DFT results

Calculations on ZrHfO4 (Pnc2) with r2SCAN yield an E_form of -3.75 eV per atom.